Calculated properties

According to DD-r²SCAN, the P–vacancy complex (PGe–VSi) in zinc-blende Si₀.₅Ge₀.₅ (an ordered alloy, net spin 1 μB at charge 0 and 2 μB at charge -1) (remark: the spin is unsure; from an extrapolated curve; such barriers missed their lab check, and real ones can be far lower) has a classical barrier for electron capture at charge state 0 (configuration-coordinate diagram) of 0.72 eV.
At the HSE06 ΔSCF level, a Si atom (bonded to 2 Si at 2.33 to 2.36 Å and 2 Ge at 2.39 to 2.43 Å; 3.9 Å from the defect's centre; 4.9 Å into the Si0.5Ge0.5 from the interface) at a Si vacancy (charge -1; spin moment 1 μB; 7.7 Å into the Si0.5Ge0.5 from the interface) in a stack of pseudomorphic Si₀.₅Ge₀.₅/Si(001) (remark: atoms' shifts narrowly missed their lab check; one small model of the interface; the mean of any spin-split line; the frozen core made Si's shifts 12% too large in test molecules) shows a Si 2p core-level shift relative to the same atom in the defect-free structure of -0.37 eV.
According to r²SCAN, an In atom (bonded to 6 O; 3.67 Å from the defect) at interstitial H (charge -1; as a hydroxyl; nearest metals Zn at 2.3 Å, Zn at 2.4 Å, Zn at 2.7 Å, In at 2.7 Å and In at 3.0 Å) in amorphous In-Zn oxide (In:Zn = 2:1) (remark: such values missed their lab check, which had only other elements; a learned potential made the glass; it may ionize in a larger cell; metals trap two of the electrons, and in HSE06 such forms are almost never as stable as charge +1) has a C_Q(¹¹⁵In) of -328 MHz and a quadrupolar asymmetry parameter η_Q of 0.69.
According to r²SCAN on HSE06 geometries, a substitutional Mo impurity at the Ti site (MoTi) in rutile TiO₂ (P4₂/mnm, no. 136) (charge 0, spin 1, about C2h symmetry, nucleus: O with 3 Ti at 1.94 to 1.97 Å, 5.44 Å from the atom with the most spin, mean of 2 alike) has a ¹⁷O NQCC of 1.31 MHz and a net unpaired spin inside the atomic Voronoi polyhedron of 0.000 electrons.
According to r²SCAN, a Zn atom (with a share of the trapped electrons; neighbours O at 2.06 and 2.08 Å; nearest metal Zn at 2.53 Å; 1.34 Å from the defect) at an O vacancy with one H 3.4 Å away (charge -1; as H on metal; the missing O was bonded to 2 Ga and 2 Zn; the metals nearest to the vacant site are Zn at 1.3 Å, Zn at 1.6 Å, Ga at 2.3 Å, In at 2.8 Å and Ga at 3.2 Å) in amorphous InGaZnO₄ quenched at 3 K/ps (remark: a learned potential made the glass; it may ionize in a larger cell; metals trap two of the electrons, and in HSE06 such forms are almost never as stable as charge +1) has a sphere-projected s population difference for the same atom (defective minus defect-free) of 0.13.
According to PBEsol on r²SCAN geometries, vacancy-mediated Ni diffusion in cubic Mo₃Al (Pm-3n, no. 223) (on Mo's site, paired with a vacancy of Mo, rich limits set by the pure elements or spontaneous vacancies, ignoring other compounds) (remark: the same calculation in r2SCAN missed its lab check; an upper bound; diffusion in real samples may be far faster) has a Mo-rich activation energy for diffusion via equilibrium vacancies of 5.74 eV and an Al-rich activation energy for diffusion via equilibrium vacancies of 5.42 eV.
According to r²SCAN+rVV10, 3-atom Re cluster on α-SiO₂(101) (cristobalite) with a surface F density of 4.9 nm⁻² (lowest form found, unreacted with the surface) (remark: this method missed its lab check; may include a change of the surface itself; rests on an intact structure that is metastable against reacting with the surface) has an energy to remove one atom from the cluster as an isolated adatom of 3.65 eV.
At the HSE level, interstitial Mn in HfZrO4 (P-1) (an ordered alloy) (remark: a lower state may be missing; this method missed its lab check) shows a lower end of the stable charge-state range of -1 e.
At the r²SCAN on HSE06 geometries level, a substitutional Re impurity at the Zn site (ReZn) in wurtzite ZnO (charge +3, spin 1, about C3v symmetry, nucleus: O with 4 Zn at 1.90 to 2.00 Å, 4.36 Å from the atom with the most spin, mean of 6 alike) shows a ¹⁷O NQCC of -0.80 MHz and a net unpaired spin inside the atomic Voronoi polyhedron of 0.004 electrons.
According to r²SCAN+rVV10, one N2 molecule in amorphous Si₃₀B₈O₇₂ (borosilicate glass, 4 B : 15 Si) (at one cell's bottleneck, in a ring of 7 Si, 3 B and 10 O atoms, centred 2.42 Å from the nearest atom of the undisturbed glass, closest contact N to B 2.66 Å) (remark: the glass is a bond-switching model) has a hop distance over the barrier of 7.4 Å, a maximum displacement of any glass atom between the initial and final states of the hop of 0.2 Å, an energy barrier for that single jump from its higher-energy side at coarser settings of 0.58 eV and an E_m of that single hop from its lower-energy site (coarser settings) of 0.65 eV.
According to r²SCAN ΔSCF on r²SCAN+rVV10 geometries, a C atom (in a molecule with no bond to the surface; bonded to 2 H, C and Si) of intact adsorbed (3-aminopropyl)triethoxysilane on β-Si₃N₄(0001) termination carrying 6.0 NH₂ + 6.0 NH per nm² (coverage 0.67 per nm²) (remark: its lab check passed, but had no case like this) has an E_B(C 1s) (adsorbate-free surface E_vac = 0, calibrated to one experimental line) of 288.78 eV.
According to r²SCAN with semicore states, an In atom (bonded to 6 O at 2.08 to 2.34 Å) in amorphous InGaZnO_x (In/Ga/Zn molar ratio 1/2/1) (defect-free, quenched sample 6) (remark: such values missed their lab check, which had only other elements; a learned potential made the glass) has a C_Q(¹¹⁵In) of 223 MHz.
According to optB88-vdW//rev-vdW-DF2, Al(C2H5)3 adsorbed on Al/Sc-terminated Al3Sc(111) precovered with 2.5 (MeCp) per nm² (2.03 nm² cell) (remark: the same calculation in rev-vdW-DF2 missed its lab check on clean surfaces; the surface itself rearranges; may include a further rebuilding of the surface; the clean surface's cell may differ in width; it binds differently on the clean surface) has a weakening of adsorption relative to the clean surface (positive if weaker) of 0.42 eV.
According to r²SCAN ΔSCF, a Ga atom (neighbours O at 1.86, 1.89 and 1.92 Å; H at 1.56 Å; nearest metal In at 3.12 Å; 1.56 Å from the defect) at an O vacancy holding one H (charge +1; as H on metal; the missing O was bonded to 1 In and 2 Ga; nearest metals Ga at 1.8 Å, In at 2.3 Å, Ga at 3.0 Å, Ga at 3.6 Å and Ga at 3.7 Å) in amorphous In-Ga oxide (In:Ga = 1:5) (remark: not checked against measurements; a learned potential made the glass; includes a lasting rearrangement of the glass; without the cell's charged background, about 0.2 eV higher per unit of positive charge) has a Ga 2p chemical shift in binding energy, referenced to the average of all Ga sites in the defect-free film of 0.02 eV.
According to LAK ΔSCF on r²SCAN geometries, an O atom (bonded to 4 Hf at 2.15 to 2.74 Å; 2.0 Å from the defect's centre; 3.9 Å into the monoclinic HfO2(010) from the electrode's outer plane) at an O vacancy (4.4 Å into the monoclinic HfO2(010) from the electrode's outer plane) in a stack of m-HfO₂(010) sandwiched by W(110) electrodes (remark: atoms' shifts narrowly missed their lab check; one small model of the interface; a lower structure may be missing) has an O 1s core-level shift relative to the same atom in the defect-free structure of 0.36 eV.
At the binary-encounter-Bethe (BEB) theory on Hartree-Fock orbitals with an ωB97M-V threshold level, gaseous PH(NEt2)2 (name: bis(diethylamino)phosphine) (remark: not checked against measurements) shows a total EI cross section (8 eV) of 0.0308 Å², a total EI cross section (10 eV) of 0.588 Å², a total EI cross section (12 eV) of 1.50 Å², a total EI cross section (15 eV) of 3.67 Å², a total EI cross section (20 eV) of 9.79 Å² and a total EI cross section (30 eV) of 19.3 Å².
According to LC-ωPBE-D3(BJ)/SMD//B3LYP-D4, the SiF₃-NHSiH₃ + NH₄⁺/HF₂⁻ reaction in water (Si–N cleavage, silicon nitride cluster model) (3 further explicit waters, etchant at 1 mol/L, its parts already together, an alternative to the lowest path found, associative path) (remark: this method missed its lab check; rough, as a constrained structure stands in for a saddle; the vibrations don't confirm a saddle; ωB97M-V's Si-N barriers are far below those from measured etch rates) has a largest free energy barrier at 25 °C measured from the reactants or any preceding minimum of 38.0 kJ mol⁻¹.
According to HSE06 (partly with r²SCAN force constants) + T-matrix and Boltzmann transport, a substitutional Cr impurity at the In site (CrIn) in zinc-blende InAs (charge +1, 2 unpaired electrons, no free-carrier scattering, 1e20 defects/cm³) (remark: the same calculation in r2SCAN missed its lab check on dopants that give free carriers; the defect's scattering is probably a little low; leaves out scattering by the defect's spin or reorientation) has an average rate of phonon scattering by defects at 0.5 THz from bond-stiffness changes alone of 0.10 ns⁻¹, an average rate of phonon scattering by defects at 1 THz from bond-stiffness changes alone of 2.8 ns⁻¹, an average rate of phonon scattering by defects at 1.5 THz from bond-stiffness changes alone of 23 ns⁻¹ and an average rate of phonon scattering by defects at 2 THz from bond-stiffness changes alone of 43 ns⁻¹.
At the G0W0@ωB97X-D3(BJ)//ωB97X-D3(BJ) level, gaseous CoI(CO) (name: carbonyliodocobalt) (remark: not checked against measurements) shows a binding energy of the occupied level numbered 13 from the HOMO, degenerate sets counted once of 17.3 eV, a binding energy of the occupied level numbered 14 from the HOMO, degenerate sets counted once of 20.0 eV, a binding energy of the occupied level numbered 15 from the HOMO, degenerate sets counted once of 20.0 eV, a binding energy of the occupied level numbered 16 from the HOMO, degenerate sets counted once of 20.3 eV and a binding energy of the occupied level numbered 17 from the HOMO, degenerate sets counted once of 36.3 eV.
According to r²SCAN+rVV10, NO adsorbed on a free monolayer of WSe2 (coverage 0.66 per nm², intact) (remark: not checked against measurements) has an adsorption energy (negative if bound) of -0.14 eV.
At the DD-PBE0 on HSE06 geometries level, Mg on Ga's site next to Zn on Ga's site in beta-Ga2O3 (C2/m) (charge 0, spin 1, on the Ga site with 4 O at a mean 1.84 Å and the Ga site with 6 O at a mean 2.00 Å, about C1 symmetry, nucleus: Zn with 4 O at 1.86 to 2.01 Å, part of the defect, 1.98 Å from the atom with the most spin) (remark: the ground state is unsure; the isotropic part lacks core polarization) shows an a_iso(⁶⁷Zn) of -13.4 MHz and a ⁶⁷Zn anisotropic hyperfine constant b (A∥ = a + 2b) of 0.69 MHz.
According to r²SCAN with HSE06 band edges, interstitial Ti in Si2CN4 (Aea2) (remark: a lower state may be missing) has a maximum stable charge state of 3 e.
At the RPBE level, diffusion of the interstitial C along the Σ5 (310)[001] symmetric tilt grain boundary in θ-CuAl2 (remark: not checked against measurements; some host atoms leave their sites in the lowest form) shows a migration barrier E_m, [001] direction of 0.53 eV, a migration barrier E_m, [1-30] direction of 1.73 eV, a lowest-direction migration energy relative to bulk of -0.24 eV and a migration barrier in the easiest direction minus the bulk's, plus the segregation energy of -0.47 eV.
At the DD-r²SCAN level, the Hf–Hf complex (HfAl–HfAl) in wurtzite AlN (in its lowest form at each charge) (remark: the spin is unsure; not checked against measurements) shows a V_rel (q = 0) of 17.8 Å³, a formation energy sensitivity to equibiaxial tensile strain in the (001) plane for the defect with charge 0, ∂E_form/∂ε of -493 meV/%, a strain derivative of the defect formation energy for uniaxial stress along [100] (tensile strain positive), charge state 0, minimum over defect orientations of -202 meV/% and a rate of change of the formation energy with uniaxial-stress tensile strain along [100], q = 0, highest value over orientations of -123 meV/%.
At the optB88-vdW on rev-vdW-DF2 geometries level, an ordered monolayer of the amine C4H11N (R-NH2 → RNH2*, R = butyl) on bare monoclinic ZrO₂(001) substrate (remark: not checked against measurements; the surface may rebuild to a lower form; a small difference, which magnifies errors; at one density or more, includes a rearrangement of the surface) shows an energy change per molecule added on taking the packing density from 2.48 to 3.73 per nm² (negative if energy is released) of -1.6 eV.
According to RPBE at r²SCAN's lattice, a vacancy of O next to interstitial H in wurtzite BeO (P63mc) (charge -1, Cs symmetry, local vibrational mode: the 3rd highest of 3) has a ν_harm of 1473 cm-1.
At the r²SCAN+rVV10 level, F at the coincidence interface of Mo(110) with two sheets of graphene (one solute atom per 1.12 nm², matched at 16:22 surface cells, rotated by 6.2°, graphene strained by -0.1% and -2.6%) (remark: the same calculation in r2SCAN missed its lab check; an idealized interface, with no sites tried inside the graphene) shows a free-surface minus interface segregation energy per solute atom (Rice-Wang, negative = embrittling), with the solute on the Mo fracture surface of -1.42 eV and a Δ(2γ_int), solute on the Mo fracture surface of -0.20 J/m^2.
At the PW6B95-D3(BJ)//ωB97X-D3(BJ) level, the pre-reactive complex in the gas-phase reaction of TaI₅ with HN(CH₃)₂ forming Ta(N(CH₃)₂)I4 and HI (singlet) (remark: not checked against measurements) shows a ΔH(298 K) relative to separated reactants of -112.2 kJ mol⁻¹.
At the RPBE level, Co at the Ir(111)/bcc Ta(110) coincidence interface (one solute atom per 0.77 nm², matched at 6:5 surface cells, rotated by 19.5°, Ta strained by 0.8% and -1.3%) (remark: not checked against measurements; an idealized interface, with no sites tried inside the Ta) shows a segregation energy at the most stable site, relative to a substitutional site in bulk Ir (negative = favorable segregation) of -0.06 eV.
At the harmonic transition-state theory on RPBE//rev-vdW-DF2 level, the reaction MoCp(CO)2(NO)* → Mo(cyclo[CCHCHCHCH])(CO)2(NO)* + H* on Mo(110) precovered with 4.6 NH per nm² (1.75 nm² cell) (remark: an adsorbed state may be short-lived; the barrier may be far too high, as the path may not begin at the reactant's lowest pose; may be too fast, as any rise to the separated fragments isn't counted) shows a 200 °C forward rate constant, log10(k/s⁻¹) of 2.4, a 300 °C forward rate constant, log10(k/s⁻¹) of 4.3 and a 400 °C forward rate constant, log10(k/s⁻¹) of 5.7.
According to rev-vdW-DF2, an ordered monolayer of the phosphonic acid C6H7O3P (R-PO(OH)2 → RPO3H* + ½ H2, R = phenyl) on adsorbate-free NiAl(110) (3.46 molecules per nm², 2 per cell) (remark: this kind of calculation missed its lab check; such tilts were far too large) has a mean chain tilt from the substrate normal of 38 °.
According to optB88-vdW//rev-vdW-DF2, adsorbed NH₂NH on Ir(111) with preadsorbed PF₃ at 2.9 per nm² (1.03 nm² cell) (remark: the same calculation in rev-vdW-DF2 missed its lab check on clean surfaces) has an energy of formation from NH₃(g) and H₂(g) of 0.40 eV and a weakening of adsorption relative to the clean surface (positive if weaker) of -0.01 eV.